First-principles data

PET-OMat-S (machine-learned potential) run on orthorhombic ZrSrO₃ [Pnma], biaxially strained by +3% in the (100) plane finished: elastic strain energy = 20.70 meV per atom, average in-plane stress (tensile positive) = 7.404 GPa
PET-OMat-S (machine-learned potential) run on AuHf₃N [Pm-3m], biaxially strained by +1% in the (110) plane finished: elastic strain energy = 2.804 meV per atom, average in-plane stress (tensile positive) = 2.614 GPa
r2SCAN meta-GGA run on In4Ga2P5As [P3m1], +3% uniaxial strain along [1-100] finished: elastic strain energy = 6.544 meV per atom, longitudinal stress in uniaxial tension (+) or compression (−) = 2.927 GPa
r2SCAN meta-GGA run on K2PbCl4 [C2/m], -1.6% biaxial strain in the (001) plane finished: elastic strain energy = 1.817 meV per atom, average in-plane stress (tensile positive) = -0.480 GPa
r2SCAN+D3(BJ) run on delta-GaSe [P6₃mc], +2.4% [1-100] uniaxial strain finished: elastic strain energy = 3.916 meV per atom, longitudinal stress in uniaxial tension (+) or compression (−) = 2.202 GPa
MACE-MPA-0+D3(BJ) (machine-learned potential) run on PtZrS₄ [P2/m], (100) in-plane biaxial strain of +2%, no out-of-plane cell relaxation finished: elastic strain energy = 7.590 meV per atom, average in-plane stress (tensile positive) = 2.862 GPa
PET-MAD-S 1.6 (machine-learned potential) run on Al₃TaTi₂ [Cmmm], -3.6% [100] uniaxial strain finished: elastic strain energy = 4.889 meV per atom, longitudinal stress in uniaxial tension (+) or compression (−) = -2.753 GPa
PET-OMat-S (machine-learned potential) run on Hf2Ni4ZnGa [P-3m1], +1.6% uniaxial strain along [1-100] finished: elastic strain energy = 1.875 meV per atom, longitudinal stress in uniaxial tension (+) or compression (−) = 2.556 GPa
EAM (force field) run on AlCuPt₂ [P2/m], uniaxially strained by +2% along [001], zero transverse strain (remark: doubtful: it relaxed to a cell whose proportions differ from the given one's by over 8%) finished: elastic strain energy = 5.226 meV per atom, longitudinal stress in uniaxial tension (+) or compression (−) = 5.851 GPa
PET-MAD-S 1.6 (machine-learned potential) run on Hf₃GeN [Cmcm], (100) in-plane biaxial strain of +1.6%, no out-of-plane cell relaxation finished: elastic strain energy = 9.755 meV per atom, average in-plane stress (tensile positive) = 5.803 GPa
r2SCAN+D3(BJ) run on C10H8N6 [P21/c], +3.38% shear strain between [100] and [010] finished: elastic strain energy = 0.264 meV per atom, shear stress component = 0.259 GPa
MACE-MPA-0 (machine-learned potential) run on B-Ta₂O₅ [C2/c], -3% [100] uniaxial strain finished: elastic strain energy = 8.289 meV per atom, longitudinal stress in uniaxial tension (+) or compression (−) = -7.175 GPa
PET-OMat-S+D3(BJ) (machine-learned potential) run on SO3 [P21/c], +2% biaxial strain in the (001) plane finished: elastic strain energy = 1.605 meV per atom, average in-plane stress (tensile positive) = 0.875 GPa
SevenNet-l3i5 (machine-learned potential) run on MoRu6 [C2/m], -1.6% biaxial strain in the (001) plane finished: elastic strain energy = 8.497 meV per atom, average in-plane stress (tensile positive) = -6.122 GPa
MACE-MPA-0 (machine-learned potential) run on Pd₅MnSi [P4/mmm], (001) in-plane biaxial strain of +3.6%, no out-of-plane cell relaxation finished: elastic strain energy = 37.04 meV per atom, average in-plane stress (tensile positive) = 9.768 GPa
PET-OMAD-S (machine-learned potential) run on PtBaSi₃ [I4mm], (001) in-plane biaxial strain of -4.5%, no out-of-plane cell relaxation finished: elastic strain energy = 58.60 meV per atom, average in-plane stress (tensile positive) = -12.10 GPa
MEAM (force field) run on CoV₁₁ [Immm], uniaxially strained by +2.4% along [001], zero transverse strain finished: elastic strain energy = 5.225 meV per atom, longitudinal stress in uniaxial tension (+) or compression (−) = 5.065 GPa
SevenNet-0 (machine-learned potential) run on pyrite-type PbO₂, +2% [111] uniaxial strain finished: elastic strain energy = 2.281 meV per atom, longitudinal stress in uniaxial tension (+) or compression (−) = 2.667 GPa
MACE-MPA-0 (machine-learned potential) run on Ir₂PtCoGe₂Si₆ [Pm], biaxially strained by -1% in the (001) plane finished: elastic strain energy = 1.482 meV per atom, average in-plane stress (tensile positive) = -1.508 GPa
DFT (PBEsol) run on AlZnTi [P6₃/mmc], -1% [1-100] uniaxial strain finished: elastic strain energy = 0.987 meV per atom, longitudinal stress in uniaxial tension (+) or compression (−) = -2.119 GPa
DFT-LDA run on In3GaAs2Sb2 [Fmm2], +0.75% biaxial strain in the (001) plane finished: elastic strain energy = 0.786 meV per atom, average in-plane stress (tensile positive) = 0.560 GPa
PET-OMat-S (machine-learned potential) run on Fe7Pt [Cmmm], -1% biaxial strain in the (010) plane finished: elastic strain energy = 2.544 meV per atom, average in-plane stress (tensile positive) = -3.397 GPa
DFT (PBEsol) run on Al₅CuRh₄ [P4/mmm], biaxially strained by +1.2% in the (001) plane finished: elastic strain energy = 3.632 meV per atom, average in-plane stress (tensile positive) = 3.701 GPa
DFT-LDA run on SnS₂, nanosheet, +2% in-plane biaxial strain finished: elastic strain energy = 8.949 meV per atom, mean normal membrane stress (tension positive) = 1.808 N/m
r2SCAN+D3(BJ) run on C₈H₈OS₂ [P-1], biaxially strained by +1.5% in the (001) plane finished: elastic strain energy = 0.250 meV per atom, average in-plane stress (tensile positive) = 0.278 GPa
DFT (PBEsol) run on Cu₃Ag₅ [Amm2], +1.6% [010] uniaxial strain (remark: doubtful) finished: elastic strain energy = 1.047 meV per atom
SevenNet-0 (machine-learned potential) run on AlNiMoTa [F-43m], -0.75% [001] uniaxial strain finished: elastic strain energy = 0.138 meV per atom, longitudinal stress in uniaxial tension (+) or compression (−) = -0.401 GPa
r2SCAN meta-GGA run on double perovskite ZnUBa₂O₆, biaxially strained by +4.5% in the (001) plane finished: elastic strain energy = 23.82 meV per atom, average in-plane stress (tensile positive) = 5.163 GPa
MACE-MPA-0 (machine-learned potential) run on Sr2IrO4 [P4/mmm], -2% biaxial strain in the (100) plane finished: elastic strain energy = 7.457 meV per atom, average in-plane stress (tensile positive) = -3.655 GPa
SevenNet-l3i5 (machine-learned potential) run on FeB-type TiB, +1.5% [100] uniaxial strain finished: elastic strain energy = 2.043 meV per atom, longitudinal stress in uniaxial tension (+) or compression (−) = 4.072 GPa
BLYP run on Ti3AlN [Pm-3m], +3.6% uniaxial strain along [001], other dimensions held finished: elastic strain energy = 7.059 meV per atom, longitudinal stress in uniaxial tension (+) or compression (−) = 4.581 GPa
PET-OMat-S (machine-learned potential) run on A15 Nb3Sn [Pm-3n], -2% biaxial strain in the (110) plane finished: elastic strain energy = 8.282 meV per atom, average in-plane stress (tensile positive) = -4.008 GPa